With DFT (r2SCAN), we obtain for LiRhSn4 [I4/mcm] an electric field gradient (EFG) Vzz at lithium nuclei of -0.15 ×10²¹ V/m², a quadrupole asymmetry parameter for lithium of 0.00, a modulus of the lithium nuclear quadrupole coupling e²Qq/h of 0.148 MHz, a highest Li NQR frequency of 0.074 MHz, an electric field gradient (EFG) Vzz at rhodium nuclei of -1.85 ×10²¹ V/m² and a quadrupole asymmetry parameter for rhodium of 0.00.

With DFT (r2SCAN), we obtain for OPtSc3 [Cmcm] an electric field gradient (EFG) Vzz at oxygen nuclei of 1.62 ×10²¹ V/m², a quadrupole asymmetry parameter for oxygen of 0.39, a modulus of the oxygen nuclear quadrupole coupling e²Qq/h of 1.00 MHz and a highest O NQR frequency of 0.293 MHz.

With r2SCAN+rVV10, we obtain for BrClSi [Cc] an electric field gradient (EFG) Vzz at silicon nuclei of -4.68 ×10²¹ V/m², a quadrupole asymmetry parameter for silicon of 0.68, an electric field gradient (EFG) Vzz at bromine nuclei of 46.5 ×10²¹ V/m², a quadrupole asymmetry parameter for bromine of 0.07, a modulus of the bromine nuclear quadrupole coupling e²Qq/h of 347 MHz and a highest Br NQR frequency of 174 MHz.

With DFT (r2SCAN), we obtain for Al2O12Se3 [Pbcn] an electric field gradient (EFG) Vzz at aluminum nuclei of -0.65 ×10²¹ V/m², a quadrupole asymmetry parameter for aluminum of 0.73, a modulus of the aluminum nuclear quadrupole coupling e²Qq/h of 2.32 MHz and a highest Al NQR frequency of 0.641 MHz.

Calculations on CaNb2Rh3 [P4/mmm] with DFT (r2SCAN) yield an electric field gradient (EFG) Vzz at calcium nuclei of -4.35 ×10²¹ V/m², a quadrupole asymmetry parameter for calcium of 0.00, a modulus of the calcium nuclear quadrupole coupling e²Qq/h of 4.29 MHz, a highest Ca NQR frequency of 0.919 MHz, an electric field gradient (EFG) Vzz at niobium nuclei of 2.01 ×10²¹ V/m² and a quadrupole asymmetry parameter for niobium of 0.00.

Calculations on BaRhIrZn [R3m] with DFT (r2SCAN) yield an electric field gradient (EFG) Vzz at zinc nuclei of 12.1 ×10²¹ V/m², a quadrupole asymmetry parameter for zinc of 0.00, a modulus of the zinc nuclear quadrupole coupling e²Qq/h of 35.6 MHz and a highest Zn NQR frequency of 10.7 MHz.

Calculations on GeNV2 [P63/mmc] with DFT (r2SCAN) yield an electric field gradient (EFG) Vzz at vanadium nuclei of -1.33 ×10²¹ V/m², a quadrupole asymmetry parameter for vanadium of 0.00, a modulus of the vanadium nuclear quadrupole coupling e²Qq/h of 1.67 MHz, a highest V NQR frequency of 0.358 MHz, an electric field gradient (EFG) Vzz at germanium nuclei of -19.4 ×10²¹ V/m² and a quadrupole asymmetry parameter for germanium of 0.00.

Calculations on NbRhSi [Pnma] with DFT (r2SCAN) yield an electric field gradient (EFG) Vzz at silicon nuclei of -0.76 ×10²¹ V/m² and a quadrupole asymmetry parameter for silicon of 0.65.

Calculations on O6Ra2SbYb [Fm-3m] with DFT (r2SCAN) yield an electric field gradient (EFG) Vzz at oxygen nuclei of 8.05 ×10²¹ V/m², a quadrupole asymmetry parameter for oxygen of 0.04, a modulus of the oxygen nuclear quadrupole coupling e²Qq/h of 4.99 MHz and a highest O NQR frequency of 1.50 MHz.

Calculations on LiUCl5 [C2/c] with r2SCAN+U yield an electric field gradient (EFG) Vzz at lithium nuclei of -0.011 ×10²¹ V/m², a quadrupole asymmetry parameter for lithium of 0.76, a modulus of the lithium nuclear quadrupole coupling e²Qq/h of 0.010 MHz and a highest Li NQR frequency of 0.006 MHz.

Calculations on Al9Hf2Ni3 [C2/c] with DFT (r2SCAN) yield an electric field gradient (EFG) Vzz at hafnium nuclei of -8.10 ×10²¹ V/m², a quadrupole asymmetry parameter for hafnium of 0.70, a modulus of the hafnium nuclear quadrupole coupling e²Qq/h of 660 MHz and a highest Hf NQR frequency of 134 MHz.

With r2SCAN+U, we obtain for CeNiO8P2 [P-3m1] an electric field gradient (EFG) Vzz at nickel nuclei of -0.095 ×10²¹ V/m², a quadrupole asymmetry parameter for nickel of 0.03, a modulus of the nickel nuclear quadrupole coupling e²Qq/h of 0.371 MHz, a highest Ni NQR frequency of 0.185 MHz, an electric field gradient (EFG) Vzz at phosphorus nuclei of -0.93 ×10²¹ V/m² and a quadrupole asymmetry parameter for phosphorus of 0.01.

With DFT (r2SCAN), we obtain for Ag3Mg2Y [P4/mmm] an electric field gradient (EFG) Vzz at yttrium nuclei of -4.11 ×10²¹ V/m², a quadrupole asymmetry parameter for yttrium of 0.00, an electric field gradient (EFG) Vzz at magnesium nuclei of 0.20 ×10²¹ V/m², a quadrupole asymmetry parameter for magnesium of 0.00, a modulus of the magnesium nuclear quadrupole coupling e²Qq/h of 0.983 MHz and a highest Mg NQR frequency of 0.295 MHz.

With r2SCAN+U, we obtain for CsF6GaMn [Imma] an electric field gradient (EFG) Vzz at cesium nuclei of 0.62 ×10²¹ V/m², a quadrupole asymmetry parameter for cesium of 0.61, a modulus of the cesium nuclear quadrupole coupling e²Qq/h of 0.052 MHz, a highest Cs NQR frequency of 0.011 MHz, an electric field gradient (EFG) Vzz at manganese nuclei of -3.39 ×10²¹ V/m² and a quadrupole asymmetry parameter for manganese of 0.61.

With r2SCAN+U, we obtain for BaFe5O15Sr4 [P4/mmm] an electric field gradient (EFG) Vzz at barium nuclei of 1.45 ×10²¹ V/m², a quadrupole asymmetry parameter for barium of 0.00, a modulus of the barium nuclear quadrupole coupling e²Qq/h of 8.25 MHz and a highest Ba NQR frequency of 4.12 MHz.

Calculations on As3Ga2In [Cc] with r2SCAN+rVV10 yield an electric field gradient (EFG) Vzz at indium nuclei of 1.14 ×10²¹ V/m², a quadrupole asymmetry parameter for indium of 0.60, a modulus of the indium nuclear quadrupole coupling e²Qq/h of 21.2 MHz and a highest In NQR frequency of 3.44 MHz.